DFT results

[DFT (r2SCAN)] tetragonal LuSb₂O₄Cl (P4/mmm): enthalpy of formation = -2.24 eV/atom